Simulation summary

1. FeCo4Zn2 [Cmmm]: r2SCAN electronic density of states at the Fermi level N(E_F) 0.63 per eV per atom
2. CaRuGe (calcium ruthenium germanide) [P4/nmm]: r2SCAN electronic density of states at the Fermi level N(E_F) 0.33 per eV per atom